Calculations on a neutral As vacancy (VAs) (next to 2 Mo, 1 P and 1 W) in monoclinic W$_2$Mo$_2$P$_5$As$_3$ [Cm] (36-atom simulation cell) with DFT (r2SCAN) yield a mean outward shift of the defect site's first shell of neighbours of 0.001 Å and a largest shift of a host atom of 0.213 Å.
With PET-MAD-S 1.6 (machine-learned potential), we obtain for Pb incorporated on the Sb sublattice (PbSb) (site 2 of 2) in orthorhombic Ba$_3$Sb$_2$O [Pbam] (1-in-16 replacement) a substitution energy of 1.4 eV.
With hybrid DFT (HSE06), we obtain for a neutral H interstitial in Ga9NAs8 [P31m] (36-atom cell) a calculated gap between filled and empty levels of 0.000 eV.
Calculations on a neutral Zr-on-Ba antisite (ZrBa) in monoclinic Ba$_2$LaZrO$_6$ [C2/m] (30-atom simulation cell) with DFT (r2SCAN) yield a mean outward shift of the defect site's first shell of neighbours of -0.593 Å and a largest shift of a host atom of 1.122 Å.
Calculations on monoclinic RbNaCdO$_2$ [C2/c] with MACE-MPA-0 (machine-learned potential) (remark: without LO-TO splitting) yield a top optical phonon of 434 cm-1.
With DFT (r2SCAN), we obtain for orthorhombic PtNiCuAl [Pmmm] a lattice constant a of 3.516 Å, a lattice constant b of 3.757 Å and a lattice constant c of 3.803 Å.
Calculations on La incorporated on the Ba sublattice (LaBa) in orthorhombic BaCa$_2$Au$_2$ [Cmc2$_1$] (1-in-6 replacement) with DFT (LDA) yield a density of states within about 0.4 eV of the Fermi level of 0.735 states/eV per atom.
With DFT (PBEsol), we obtain for Si incorporated on the N sublattice (SiN) (site 1 of 4) in monoclinic HfTi$_5$N$_4$O$_6$ [Cm] (1-in-12 replacement) a substitution energy of 5.7 eV.
With r2SCAN+rVV10, we obtain for cubic MnRhIrSi [F$\bar{4}$3m] a net moment of 1.3 μB/atom.
With hybrid DFT (HSE06), we obtain for Ir substituting for Ru (site 2 of 3) in Ca2Ru3O8 [P1] (1 in 6) (remark: doubtful: the run may have ended in a false, metastable or unconverged electronic or spin state) a calculated widest gap near the Fermi level of 1.501 eV, a calculated gap between filled and empty levels of 1.501 eV, a net spin moment of the cell of 3 μB and a largest spin moment on one atom of 0.963 μB.
Calculations on the (001) surface of Hg3ZrSe2Br6 [P21/c] (13.5 Å film) with hybrid DFT (HSE06) yield a calculated band gap of 2.5 eV.
With hybrid DFT (HSE06), we obtain for the (110) surface plane of cubic tin (Sn) [Pa$\bar{3}$] (d$_{slab}$ = 8.5 Å) (remark: doubtful: it includes the strain energy of another functional's geometry) a surface energy of 0.4 J/m2. In experiments on Sn (I41/amd), the mean surface energy is 0.685 J/m² (solid-vapour, at the melting point).
With TPSS, we obtain for a two-dimensional crystal of platinum diselenide (PtSe$_2$) an ionization energy of 5.7 eV.
With hybrid DFT (HSE06), we obtain for a neutral Ni vacancy (VNi) (site 3 of 3) in tetragonal Ca$_2$Ni$_3$P$_4$ [P$\bar{4}$m2] (36-atom simulation cell) a density of states within about 0.4 eV of the Fermi level of 0.342 states/eV per atom.
Calculations on Cu incorporated on the Cr sublattice (CuCr) (8-fold site) in orthorhombic Cr$_3$Au$_5$ [Cmmm] (8.33% Cu-doped) with DFT (r2SCAN) (remark: not the ground state) yield a density of states within about 0.4 eV of the Fermi level of 0.516 states/eV per atom, a spin polarisation near the Fermi level of 38.99 %, a net spin moment of the cell of 47.67 μB and a largest spin moment on one atom of 4.004 μB.
With MACE-MPA-0 (machine-learned potential), we obtain for tetragonal RhAg$_8$ [I4/mmm] a volume of 17 Å³/atom.